Calculated properties

With r2SCAN+rVV10, we obtain for a nonpolar o-phase (Pbcn) HfO₂ (111) film with 5 layers of metal ions and vacuum on both sides (indexed on a 4.9 × 5.7 × 5.2 Å cell, with 4 H2O taken up on each face per 48 Å² cell) (remark: not checked against measurements) a surface stress f along the 7.15 Å cell axis (f > 0 for tension) of 0.09 N/m, a tension-positive surface stress at right angles to the cell's 7.15 Å side of 0.15 N/m and an absolute shear surface stress along the 7.15 Å lattice vector of 0.26 N/m.